[r2SCAN+rVV10] bare Mo(110), reaction BuPO3H2 → PC4H11O2* + O* (BuPO3H2 = butylphosphonic acid), 1.12 nm² cell: Bader charge of the reacting Mo atom at the transition state = 0.12 e, Bader charge of the reacting P atom at the transition state = 3.12 e, Bader charge of the reacting O atom at the transition state = -1.43 e
[r2SCAN] amorphous indium gallium zinc oxide with an atomic ratio of In:Ga:Zn = 2:1:1, O atom (bonded to 2 In and 2 Ga; 3.56 Å from the defect) at interstitial H (charge +1; as a hydroxyl; nearest metals In at 2.6 Å, In at 2.8 Å, Ga at 2.8 Å, In at 2.9 Å and Ga at 3.1 Å) (remark: not checked against measurements; a learned potential made the glass; without the cell's charged background, about 0.2 eV higher per unit of positive charge; with the core hole its sign may differ): initial-state O 1s core-level binding energy shift relative to the O average in the defect-free film = 0.59 eV, defect-induced initial-state shift in the O 1s binding energy of the same atom = 0.27 eV
[PBE0-D3(BJ)//ωB97X-D3(BJ)] neutral loss of NH₃ on electron ionization of gaseous TiF₃(NH₃) (products: TiF₃⁺ + NH₃ + 2 e⁻) (remark: not checked against measurements): thermochemical reaction threshold ΔE(0 K) = 10.35 eV
[optB88-vdW//rev-vdW-DF2] CH on Al₃Sc(111) with mixed Al/Sc termination, 1.16 nm² of surface per periodic cell (remark: not checked against measurements; the surface itself rearranges; may be far too high, as forms that rebuild the surface were set aside): adsorbate formation energy averaged over the layer, 8.6 nm⁻², with chemical potentials set by CH₄(g) and H₂(g) = 1.09 eV, adsorbate formation energy averaged over the layer, 9.5 nm⁻², with chemical potentials set by CH₄(g) and H₂(g) = 1.10 eV
[transition-state theory on rev-vdW-DF2//r2SCAN+rVV10] clean Si(001)-2×1, with one C atom just under the site, reaction SiH3CH3(g) → SiH2CH3* + H* (dissociative adsorption) at the two atoms of one dimer (bare Si and bare Si), 2.36 nm² cell (remark: r2SCAN+rVV10 missed its lab check on barriers): log10 of the reaction rate per free site in s⁻¹ from the gas at 1 Torr and 400 °C = 2.7, log10 of the reaction rate per free site in s⁻¹ from the gas at 1 Torr and 600 °C = 2.5, log10 of the reaction rate per free site in s⁻¹ from the gas at 1 Torr and 800 °C = 2.5, log10 of the reaction rate per free site in s⁻¹ from the gas at 1 Torr and 1000 °C = 2.5, log₁₀ of the first-order rate constant for reaction from the adsorbed state, in s⁻¹, at 400 °C = 9.1, log₁₀ of the first-order rate constant for reaction from the adsorbed state, in s⁻¹, at 600 °C = 9.8
[B3LYP-D4/C-PCM with no outer waters] [Cr(HPO₄)(H₂O)₅]⁺ dissolved in water, octahedral, quartet, ligand bound by 1 phosphoryl O, protonated at phosphoryl O; ligand, in any protonation state: phosphate: highest harmonic vibrational frequency = 3795 cm⁻¹
[HSE06-D3(BJ)//r2SCAN+rVV10] amorphous HfO₂ with 6.7 OH/nm², inhibitor layer of pyridine (bound by pyridine → pyridine*), cell footprint 1.19 nm² (remark: r2SCAN+rVV10 missed its lab check on layers' densities and losses; one more molecule would fit; one patch of a glass that a learned potential made; this layer may not form): reaction energy per added molecule from 0.8 to 1.7 per nm² = -0.88 eV, reaction energy per added molecule from 1.7 to 2.5 per nm² = -0.67 eV
[r2SCAN+rVV10 on rev-vdW-DF2 geometries] clean Ru(0001) single-crystal surface, ordered monolayer of the phosphonic acid C2H7O3P (R-PO(OH)2 → RPO3H* + ½ H2, R = ethyl), 3.17 × 10¹⁴ molecules/cm², 1 per cell (remark: not checked against measurements): average reaction energy per adsorbate (uncoated surface and gas as reference, negative = favourable) = -2.43 eV, bare-substrate work function = 5.17 eV
[LAK on r2SCAN geometries] amorphous InGaZnO4 of low density (5.53 g/cm³), O atom (neighbours Ga at 1.84 Å (which has 3 O), Zn at 2.07 Å (4 O), Zn at 2.12 Å (4 O), In at 2.18 Å (6 O); 2.47 Å from the defect) at an O vacancy (charge +1; the missing O was bonded to 2 In, 1 Ga and 1 Zn; nearest metals Ga at 1.7 Å, Zn at 2.0 Å, In at 2.5 Å, In at 2.9 Å and Ga at 3.2 Å) (remark: not checked against measurements; a learned potential made the glass; this form is never the stable one in HSE06): ¹⁷O isotropic hfcc = -42.5 MHz, ¹⁷O hyperfine principal value (smallest in magnitude) = -31.6 MHz, intermediate-magnitude ¹⁷O A-tensor principal component = -31.9 MHz, ¹⁷O hyperfine coupling A_zz (largest-magnitude principal value) = -64.0 MHz
[PBEsol] Al-doped anatase TiO₂ with 2 Al substituting for Ti and 1 oxygen vacancy per 8 formula units, lowest arrangement found, (101) film at -2% biaxial strain, space group P-1, the ideal anatase cell's axes (remark: not checked against measurements; the anatase cell is partly reconstructed; an anion lies between two sites, so this means little; functionals give different space groups; for one orientation of the dopants; includes local shifts around the defects): ionic polarization calculated from formal charges = 0.0 μC/cm2
[r2SCAN-D4//ωB97X-D3(BJ)] the gas-phase ion-pair formation e⁻ + CdO → Cd⁺ + O⁻ + e⁻ (remark: not checked against measurements; the neutral has a lower form): thermochemical reaction threshold ΔE(0 K) = 8.45 eV
[RPBE//r2SCAN+rVV10] H-terminated Si(110), reaction SiCl2(g) + H* → SiHCl2* (insertion in a surface bond) at a surface Si atom, cell cross-section 1.25 nm² parallel to the surface (remark: not checked against measurements): adsorption energy before reaction (negative if bound) = 0.08 eV, reaction energy relative to the separated reactants = -1.00 eV
[rev-vdW-DF2//r2SCAN+rVV10] adsorbate-free α-Al₂O₃(0001) surface, reaction MoF6 → MoF5* + F* (dissociative adsorption), cell cross-section 1.37 nm² parallel to the surface (remark: r2SCAN+rVV10 missed its lab check on barriers; a barrierless path may exist; a lower path may exist; the path was followed in a higher electronic state; the saddle covers only part of the step; the saddle may be that of another motion; the surface has already gained unpaired spins): surface reaction barrier from the adsorbed reactant, E_act = 0.80 eV
[PBE0-D3(BJ)/SMD//B3LYP-D4 with 12 explicit outer waters] the aqueous equilibrium [Ru(C4H5O6)(H2O)4]²⁺ ⇌ [Ru(C4H4O6)(H2O)4]⁺ + H⁺, ligand, in any protonation state: L-tartrate (remark: the same calculation in ωB97M-V/SMD missed its lab check; the method's mean absolute error on like measurements is 2.2 log units): acidity constant pK_a at 25 °C = -2.2
[PBEsol on r2SCAN+rVV10 geometries] free-standing brookite TiO₂(100) slab with 8 cation layers, orientation given in the axes of a 9.2 × 5.4 × 5.1 Å cell, both faces clean (remark: not checked against measurements): surface energy σ (mean of both faces) = 1.0 J/m2, magnitude of the vacuum-level step across the film = 0.02 eV
[PBEsol on HSE06 geometries] quartz (silica) in P3₂21, no. 154, Si-site Cr (Cr_Si), charge -2, spin 2, about C2 symmetry, nucleus: O with 2 Si at 1.60 to 1.61 Å, 3.57 Å from the atom with the most spin, mean of 4 alike: ¹⁷O isotropic hyperfine coupling constant = -1.11 MHz, axial component of the ¹⁷O hyperfine tensor, (A∥ − A_iso)/2 = -0.27 MHz, ¹⁷O NQCC = -5.35 MHz, integrated spin magnetization in the atom's Voronoi volume = 0.009 electrons